First-principles data

[r2SCAN] Li3AuS2 [R32] (remark: doubtful): hole mass (harmonic mean over directions) = 3.029 m_e
[HSE06] WO3 [Pbcn], (001) in-plane biaxial strain of -1% (remark: doubtful): hole mass (harmonic mean over directions) = 1.696 m_e
[vdW-DF3-opt2] SbCl5 [P21/c], pressure: 1 GPa: hole mass (harmonic mean over directions) = 2.085 m_e
[mTASK] LiHfIrSn [F-43m]: hole mass (harmonic mean over directions) = 0.582 m_e
[rev-vdW-DF2] ordered Sn0.5Si1.5O3 [R3], lattice fixed to that of SnGe3O6 (remark: doubtful: two programs disagree under rev-vdW-DF2): hole mass (harmonic mean over directions) = 0.726 m_e
[r2SCAN] Ga6S2OSe6 [Imm2] (remark: doubtful): hole mass (harmonic mean over directions) = 0.754 m_e
[LMBJ] Ga2S3 [Cm], uniaxial [001] strain of +0.8% (remark: doubtful): hole mass (harmonic mean over directions) = 1.368 m_e
[rMS-RPBEl] Al2TeS4 [C2/m], +1.5% shear strain between [010] and [100]: hole mass (harmonic mean over directions) = 1.039 m_e
[HSE06] CaAl2Te4 [I422] (remark: doubtful): hole mass (harmonic mean over directions) = 0.299 m_e
[r2SCAN] Ca3Al3Sn2NbO14 [P321] (remark: doubtful: two programs disagree under PBEsol): hole mass (harmonic mean over directions) = 2.951 m_e, elastic constant C11 = 115.2 GPa, elastic constant C12 = 95.96 GPa
[r2SCAN+rVV10] C2H2N6O4 [P21/c], pressure: 2 GPa (remark: doubtful): hole mass (harmonic mean over directions) = 4.949 m_e
[r2SCAN+D3(BJ)] TiPtS4 [P2/m]: hole mass (harmonic mean over directions) = 0.586 m_e
[rVV10] C18H16O4S2 [P21/c], at 4 GPa (remark: doubtful: the cell isn't fully relaxed): hole mass (harmonic mean over directions) = 2.163 m_e
[MS2] zircon-type YbAsO4, uniaxial [001] strain of -3% (remark: 4f levels left out): hole mass (harmonic mean over directions) = 2.672 m_e
[r2SCAN+rVV10] MgCd3SSe3 [P3m1], -4.5% biaxial strain in the (0001) plane: hole mass (harmonic mean over directions) = 0.355 m_e, energy relative to the unstrained cell = 31.64 meV/atom, mean in-plane stress, positive in tension = -4.150 GPa
[PBEsol] Ag3AsS4 [Pmn21], pressure: 2 GPa (remark: doubtful): hole mass (harmonic mean over directions) = 1.127 m_e
[r2SCAN] LiH3N3C3Se3Cl [R3m]: hole mass (harmonic mean over directions) = 1.035 m_e
[r2SCAN+D3(BJ)] C5H8Se3 [C2/c], lattice fixed to that of C5H8Te3 (remark: doubtful): hole mass (harmonic mean over directions) = 2.950 m_e
[r2SCAN] Pb2GeO4 [Pnma], lattice fixed to that of Pb2SiO4: hole mass (harmonic mean over directions) = 1.265 m_e
[LDA] Hg2Pb3S4Se [I-4m2]: hole mass (harmonic mean over directions) = 0.592 m_e
[mBJ] AlPb2NbO6 [Amm2]: hole mass (harmonic mean over directions) = 0.599 m_e
[PBEsol] LaLuO3 [P3m1], uniaxial [11-20] strain of +1.5% (remark: doubtful): hole mass (harmonic mean over directions) = 1.151 m_e
[MS2] Kr [P63/mmc], pressure: 1 GPa: hole mass (harmonic mean over directions) = 2.050 m_e
[rVV10] AsOF [Cc], +1% biaxial strain in the (100) plane: hole mass (harmonic mean over directions) = 1.481 m_e, energy relative to the unstrained cell = 0.483 meV/atom, mean in-plane stress, positive in tension = 0.459 GPa